Simulation summary

InB5P3As3 (space group Cm), +3% shear strain between [100] and [010]; BEEF-vdW; DOS within ~0.4 eV of E_F: 0.122 states/eV per atom; strain energy: 3.377 meV per atom; σ_shear: 2.418 GPa
PI5 (phosphorus pentaiodide) (space group No. 129), at 8 GPa; LDA (remark: doubtful); DOS within ~0.4 eV of E_F: 0.543 states/eV per atom
Ba2FeCu3Ga10 (space group No. 8); HSE06; DOS within ~0.4 eV of E_F: 0.271 states/eV per atom
FePd4Zn (space group No. 123), +2.4% shear strain between [110] and [001]; r2SCAN (remark: not the ground state); DOS within ~0.4 eV of E_F: 0.522 states/eV per atom; maximum atom-resolved spin moment: 3.386 Bohr magnetons